Computed values

| Crystal | Symmetry | System | Theory | Remark | γ$_{surf}$ [J m-2] |
|---|---|---|---|---|---|
| Al$_2$MgPt$_2$ (11$\bar{2}$0) surface | P$\bar{3}$m1, No. 164 | - | r²SCAN | - | 1.29 |
| Sc3RuBr4 | Pnma | (001) surface | r2SCAN+rVV10 | - | 0.21 |
| Nb4FeGa | P4/mcc | (111) surface | r²SCAN | - | 2.32 |
| Mg2Al2S5 | P-3m1 | (0001) surface | r²SCAN | - | 0.03 |
| Cu$_2$HgO$_4$ (101) surface | I4$_1$/a, No. 88 | - | r2SCAN+U+rVV10 | may be polar | 1.57 |
| Pt7GaO15F | R3 | (3-1-21) surface | r²SCAN | - | 1.65 |
| BeN$_{40}$Si$_{30}$ (100) surface | Pm, No. 6 | - | r²SCAN | may be polar | 2.65 |
| Ag$_2$Li$_4$Mg$_2$Na$_3$SrTe$_8$ (10$\bar{1}$) surface | Pm, No. 6 | - | r²SCAN | - | 0.31 |